Calculated properties

r2SCAN meta-GGA run on hexagonal SrCu3S3 (strontium copper sulfide) in No. 176 finished: bulk elastic modulus = 44 GPa